Computed values

## LiMnRbTe2 (I-4m2, no. 119)
r2SCAN+rVV10 shifted to the HSE06 gap results
n⊥c (λ = 589 nm): 2.47
nc(589 nm): 2.36

## NaTlCaF6 (P42nm)
r2SCAN shifted to the HSE06 gap results
n⊥c (λ = 589 nm): 1.47
nc(589 nm): 1.51

## Rb3RuOF5 (I4mm)
r2SCAN shifted to the HSE06 gap results
n⊥c (λ = 589 nm): 1.52
nc(589 nm): 1.67

## Cs2S2SnTe (C2/m, no. 12)
r2SCAN+rVV10 shifted to the HSE06 gap results
real part of the refractive index for E ∥ b at 589 nm: 2.04
refractive index at 589 nm for light polarized at 51° to a: 2.18
refractive index at 589 nm at 16° to the c axis: 2.45